gas-phase dissociation Sc(NH2)(OiPr)2⁻ → Sc(NH2)(OiPr) + OiPr⁻ by ωB97M-V//ωB97X-D3(BJ) (remark: not checked against measurements) => energy change on dissociation at 0 K 3.50 eV
gas-phase dissociation Pt(CO)3(CNMe)⁺ → Pt(CO)3⁺ + CNMe, CNMe: methyl isocyanide by ωB97M-V//ωB97X-D3(BJ) (remark: not checked against measurements; far from the other functionals) => energy change on dissociation at 0 K 1.88 eV
gas-phase dissociation Zr(NHtBu)(OMe)3⁺ → Zr(OMe)3 + NHtBu⁺ (rearranged) by ωB97M-V//ωB97X-D3(BJ) (remark: not checked against measurements) => energy change on dissociation at 0 K 1.54 eV
gas-phase dissociation Pt(MeCp)HMe2⁺ (rearranged) → Pt(MeCp)Me2⁺ + H by ωB97M-V//ωB97X-D3(BJ) (remark: not checked against measurements) => energy change on dissociation at 0 K 2.52 eV
CF3 loss from the weakly bound gas-phase complex Mn(CF3)(CO)5⁻ to give Mn(CO)5⁻ by ωB97M-V//ωB97X-D3(BJ) (remark: not checked against measurements; far from the other functionals; the double hybrid and the other functionals disagree) => energy change on dissociation at 0 K 1.44 eV
gas-phase dissociation CoCp(py)⁺ → Co(py)⁺ + Cp, py: pyridine by ωB97M-V//ωB97X-D3(BJ) (remark: not checked against measurements) => energy change on dissociation at 0 K 3.53 eV
gas-phase dissociation Co(SiH3)(CO)3⁻ (rearranged) → Co(SiH3)(CO)2⁻ + CO by ωB97M-V//ωB97X-D3(BJ) (remark: not checked against measurements; unsure, as CCSD(T) disagrees; the double hybrid and the other functionals disagree) => energy change on dissociation at 0 K 1.46 eV
gas-phase dissociation Co(CO)2(NO)(thf)⁻ (in loosely held pieces) → Co(CO)2(thf)⁻ (as loosely held pieces) + NO, thf: tetrahydrofuran by ωB97M-V//ωB97X-D3(BJ) (remark: not checked against measurements; spin-contaminated; a ground state's spin is unsure) => energy change on dissociation at 0 K 2.59 eV